{"compound": "Sn3Lu5O", "space_group": "I4/mcm", "method": "r2SCAN", "density of states at the Fermi energy including spin-orbit interaction [per eV per atom]": 0.40}